First-principles data

crystal & symmetry & case & theory & remark & result \\
\hline
Zn_5 on the (101) face of α-cristobalite SiO$_2$, single silanol number 4.9 OH/nm² & - & most stable cluster geometry obtained, surface reaction not included & r²SCAN+rVV10 & this method missed its lab check; a larger cell may hold a lower, longer shape & island binding energy per atom with respect to well-separated adatoms (> 0 if bound) 0.33 eV; energy to remove one atom from the cluster as an isolated adatom 0.27 eV; formation energy per metal atom (reference: bulk metal) 1.20 eV; binding energy per atom relative to free atoms (positive = bound) 0.48 eV; dissociation energy into adsorbed 3-atom and 2-atom clusters 1.00 eV \\
interstitial H in amorphous In2O3 (in cells of 150 atoms) & - & 150-atom supercell, sample 5 & HISS + transition-state theory with r²SCAN prefactors & a learned potential made the glass; the activation energy is too high, to judge by measurements on In-Ga-Zn oxides & E$_a$ of defect diffusion in charge state +1, 100–400 °C 1.21 eV; log₁₀(D₀ / cm² s⁻¹) for charge state +1, 100–400 °C -0.5 \\
alpha-germanium & - & point defect $\mathrm{Hg_{Ge}}$, at the measured lattice, charge 0, spin 1, about C3v symmetry, nucleus: Ge with 4 Ge at 2.45 Å, 6.19 Å from the atom with the most spin, mean of 6 alike & hybrid DFT (HSE06) & the ground state is unsure; probably depends on the cell's size; sensitive to the k-mesh & Voronoi spin population of the atom 0.035 electrons; N$_s$↑ − N$_s$↓ in the atom's PAW sphere 0.002 electrons; site-projected net spin of p character (PAW sphere) 0.021 electrons; integrated d spin density inside the atomic PAW sphere 0.001 electrons \\
palladium monosilicide & Pnma, No. 62 & freestanding NW (wire axis ∥ [001], D = 0.93 nm), 28 atoms/cell, cell formula Pd$_{14}$Si$_{14}$, 300 K, I ∥ wire axis & RPBE on rescaled r²SCAN geometries & not checked against measurements; partly reconstructed from the ideal cut & ballistic conductance at E − E$_F$ = -0.2 eV 1.87 G₀; ballistic conductance at E − E$_F$ = -0.1 eV 1.97 G₀; ballistic conductance at E − E$_F$ = +0.1 eV 2.03 G₀; ballistic conductance at E − E$_F$ = +0.2 eV 2.62 G₀ \\
amorphous InGaZnO4 (cooled at 3 K/ps) & - & O atom (bonded to 2 In and 2 Zn; 3.27 Å from the defect) at an O vacancy holding one H (charge +1; as H on metal; the missing O was bonded to 1 In, 1 Ga and 1 Zn; nearest metals Zn at 1.8 Å, In at 2.0 Å, Ga at 2.5 Å, Ga at 3.3 Å and In at 3.7 Å) & HSE06 on r²SCAN geometries & such values missed their lab check; a learned potential made the glass & ¹⁷O C_Q 4.10 MHz \\
single Ta adatom on suspended single-layer 1H-MoS$_2$ containing one S vacancy in its upper face, at 2% biaxial tension & - & binding site reached from above the sheet & r²SCAN+rVV10 & this method missed its lab check & z − z$_{mid}$, with z$_{mid}$ the mid-plane of the sheet 1.72 Å \\
C$_2$H$_4$ adsorbed on Ir(111) already carrying 5.8 N adatoms per square nanometre & - & lateral cell area: 1.03 nm² & rev-vdW-DF2 & - & shortest interfacial C–Ir bond, adsorbate C to surface Ir 2.15 Å; intra-adsorbate C–H bond length 1.10 Å; C–C bond length in the adsorbate 1.50 Å \\
amorphous In-Zn-O with In:Zn = 5:1 & - & O atom (of a hydroxyl; neighbours In at 2.27 Å (which has 5 O), In at 2.39 Å (6 O), In at 2.43 Å (6 O); H at 0.976 Å; 0.98 Å from the defect) at interstitial H (charge +1; as a hydroxyl; nearest metals In at 2.4 Å, In at 2.5 Å, In at 2.6 Å, In at 2.8 Å and In at 3.3 Å), convolved with a 1 eV broadening function, energies calibrated on the observed peak of ZnO & LAK with a full core hole on r²SCAN geometries & such values missed their lab check; a learned potential made the glass & photon energy at which the O K-edge absorption cross section first reaches 0.25 Mb 533.05 eV; center of mass of the O K-edge XAS spectrum between 528 and 548 eV 538.75 eV; O K-edge NEXAFS peak position (1st of 2) 535.7 eV; absorption peak position E$_{peak}$ at the O K edge (peak 2 of 2) 539.0 eV \\